SrB2MnO6 (space group R-3), Se substituting for O, 1 in 24 by r²SCAN -> net μ_spin per cell 12 μ_B, maximum spin magnetic moment on a single atom 2.727 μ_B
SnGe2Si3N8 (space group Pm), Cr substituting for Ge (site 1 of 2), 1 in 4 by PBEsol -> net μ_spin per cell 2 μ_B, maximum spin magnetic moment on a single atom 1.766 μ_B
monoclinic ordered CdSe0.5Te0.5 (space group Cm), Bi_Se (site 4 of 4), on 1 of 8 sublattice sites by r²SCAN -> net μ_spin per cell 1 μ_B, maximum spin magnetic moment on a single atom 0.302 μ_B
rhombohedral CaLa2CrO6 (space group R-3), F_O, on 1 of 18 sublattice sites by HSE06 -> net μ_spin per cell 7 μ_B, maximum spin magnetic moment on a single atom 2.288 μ_B
rhombohedral Ag3NO3Se (space group R3c), Sb_Se, on 1 of 4 sublattice sites by r2SCAN+rVV10 -> net μ_spin per cell 0.999 μ_B, maximum spin magnetic moment on a single atom 0.098 μ_B
zinc-blende boron nitride, Co_B, 6.25% Co doping by r2SCAN+rVV10 -> net μ_spin per cell 2 μ_B, maximum spin magnetic moment on a single atom 1.548 μ_B
In3GaAs4 (space group P3m1), Ge substituting for Ga, 1 in 4 by r²SCAN (remark: doubtful: the moment doesn't fit the electron count, so bands are partly filled on this k-mesh) -> net μ_spin per cell 0.667 μ_B, maximum spin magnetic moment on a single atom 0.113 μ_B
α-germanium nitride, Cu_Ge (site 2 of 2), on 1 of 12 sublattice sites by r²SCAN -> net μ_spin per cell 3 μ_B, maximum spin magnetic moment on a single atom 0.852 μ_B
rhombohedral PdCuF6 (space group R-3), Au_Cu, on 1 of 4 sublattice sites by HSE06 -> net μ_spin per cell 1.952 μ_B, maximum spin magnetic moment on a single atom 0.855 μ_B
tetragonal Ba2CuTeO6 (space group I4/mmm), Nb_Te, on 1 of 4 sublattice sites by r²SCAN -> net μ_spin per cell 5 μ_B, maximum spin magnetic moment on a single atom 0.810 μ_B
rhombohedral PbCdSe2 (space group R3m), P_Se (3-fold site), on 1 of 14 sublattice sites by rVV10 (remark: doubtful) -> net μ_spin per cell 0.033 μ_B, maximum spin magnetic moment on a single atom 0.007 μ_B
PdCo2Ta4Se12, neutral Co-on-Se antisite (site 3 of 6) in a sheet, 38-atom cell by r²SCAN -> net μ_spin per cell 1 μ_B, maximum spin magnetic moment on a single atom 1.542 μ_B
davemaoite (calcium metasilicate) (space group Pm-3m), Co_Ca, on 1 of 7 sublattice sites by r²SCAN -> net μ_spin per cell 3 μ_B, maximum spin magnetic moment on a single atom 2.703 μ_B
trigonal NaLiSiH6 (space group P312), Li_Si^{×}, 72-atom simulation cell by mBJ (remark: doubtful) -> net μ_spin per cell 0.456 μ_B, maximum spin magnetic moment on a single atom 0.010 μ_B
L12 FePd3 (space group Pm-3m), substitutional vanadium impurity at the Fe site, on 1 of 8 sublattice sites by PBEsol (remark: doubtful) -> net μ_spin per cell 31.41 μ_B
tetragonal ordered In0.2Al0.8N (space group I-4), Ge_N (next to 3 Al and 1 In), on 1 of 20 sublattice sites by TASK -> net μ_spin per cell 1 μ_B, maximum spin magnetic moment on a single atom 0.327 μ_B
tetragonal LiAgAl2Se4 (space group I-4), Vac_Al^{×} (site 2 of 2), 32-atom simulation cell by PBEsol+SOC (remark: doubtful: the moment doesn't fit the electron count, so bands are partly filled on this k-mesh) -> net μ_spin per cell 0.884 μ_B, maximum spin magnetic moment on a single atom 0.073 μ_B, largest absolute orbital contribution to an atom's magnetic moment 0.006 μ_B
monoclinic ordered In0.5Ga0.5S0.125Se0.875 (space group Cm), S_In^{×} (site 3 of 4), 48-atom simulation cell by rVV10 (remark: doubtful: it relaxed to a cell whose proportions differ from the given one's by over 8%) -> net μ_spin per cell 0.865 μ_B, maximum spin magnetic moment on a single atom 0.231 μ_B
trigonal Mg3NbCo8 (space group P3m1), Vac_Mg^{×} (next to 12 Co, 1 Mg and 3 Nb), 36-atom simulation cell by r2SCAN+rVV10 (remark: doubtful) -> net μ_spin per cell 36.33 μ_B
monoclinic CsHF (space group C2/m), Vac_F^{×}, 24-atom simulation cell by PBEsol -> net μ_spin per cell 1 μ_B, maximum spin magnetic moment on a single atom 0.023 μ_B
orthorhombic Cd6S5Se (space group C222), P_S (site 2 of 3), on 1 of 10 sublattice sites by r²SCAN (remark: doubtful) -> net μ_spin per cell 0.407 μ_B, maximum spin magnetic moment on a single atom 0.162 μ_B
Sr2MnSi2O7 melilite, Vac_O^{×} (site 1 of 3), 48-atom simulation cell by r2SCAN+rVV10 -> net μ_spin per cell 20 μ_B, maximum spin magnetic moment on a single atom 4.206 μ_B
monoclinic ZnSi3O7 (space group Cc), B_Si (site 2 of 3), on 1 of 12 sublattice sites by r²SCAN -> net μ_spin per cell 1 μ_B, maximum spin magnetic moment on a single atom 0.125 μ_B
monoclinic ordered Cs0.4Li0.6At (space group C2/m), Pb_Li (6-fold site), on 1 of 9 sublattice sites by r2SCAN+rVV10 -> net μ_spin per cell 0.999 μ_B, maximum spin magnetic moment on a single atom 0.508 μ_B